compound  case  functional  minimum bond length from adsorbed-species oxygen to surface ruthenium [angstrom]  O-H bond length of the adsorbed species [angstrom]
H2O adsorbed on Ru(0001) precovered with 1.3 cod per nm²  1.59 nm² cell, cod: 1,5-cyclooctadiene  rev-vdW-DF2  2.34  0.98